Calculated properties

compound & space group & functional & bulk modulus [GPa] \\
\hline
monoclinic zirconium nitride (Zr$_5$N$_6$) & C2/m, monoclinic & LDA & 236 \\
orthorhombic manganese nickel phosphide (MnNiP$_2$) & Pmc2$_1$, orthorhombic & r²SCAN+rVV10 & 106 \\
tetragonal Cd$_5$OS$_4$ & I-4m2, tetragonal & r²SCAN+rVV10 & 69 \\
rhombohedral terbium phosphide (Tb$_4$P$_3$) & R-3m, rhombohedral & r²SCAN+D4 & 69 \\
Na6GaAs3 & P-1 & r²SCAN+rVV10 & 27 \\
orthorhombic Mg-Rh-Sn compound Mg$_2$Rh$_3$Sn & Cmmm, orthorhombic & r2SCAN & 148 \\
trigonal strontium cobalt fluoride (SrCo$_2$F$_6$) & P-31m, trigonal & r²SCAN+rVV10 & 78 \\
monoclinic KC$_4$O$_3$N$_2$H$_4$I & P2$_1$/c, monoclinic & r2SCAN & 10 \\